Within DD-r²SCAN, the Ge–Al complex (Ge_Si–Al_Si) in α-quartz silicon(IV) oxide (spin magnetic moments of 2 and 1 μB in charge states +1 and 0, respectively, metastable in charge state +1) (remark: the pair isn't bound at some charges) is found to have a mass-weighted displacement ΔQ between the charge states (+1/0) of 2.44 amu^½ Å and a largest displacement of an atom between the charge states (+1/0) of 0.18 Å.

Within r2SCAN meta-GGA, Zn on Al's site next to a vacancy of Al in wurtzite AlN (space group P63mc) (net spin 3 μB at charge +1 and 2 μB at charge 0) (remark: the same atoms are lower as another defect; the spin is unsure; may be a broken-symmetry spin state) is found to have a mass-weighted displacement ΔQ between the charge states (+1/0) of 1.06 amu^½ Å and a largest displacement of an atom between the charge states (+1/0) of 0.09 Å.

Within DD-r²SCAN, P on O's site in β-Ga2O3 (space group C2/m) (on the O site with 3 Ga neighbours at a mean 1.91 Å, net spin 0 μB at charge +3 and 1 μB at charge +2, in a metastable form at charge +3) (remark: it has rearranged away from the named sites; one charge is never the lowest (negative U)) is found to have a mass-weighted displacement ΔQ between the charge states (+3/+2) of 5.76 amu^½ Å and a largest displacement of an atom between the charge states (+3/+2) of 0.62 Å.

Within HSE06 hybrid DFT, interstitial Si near the interface of SiO2 on Si(001) (model 3) (2.3 Å into amorphous SiO2 from interface 1, bonded to 2 O + 2 Si at charge +2 and to 3 Si at charge -2) (remark: one site in one model; one charge is only metastable; includes a wider rearrangement of the stack; the defect moves or rebonds away from this site; not converged with the cell's size; its depth differs with its charge; this method missed its lab check; includes rebonding) is found to have a mass-weighted displacement ΔQ between the charge states (+2/0) of 14.8 amu^½ Å.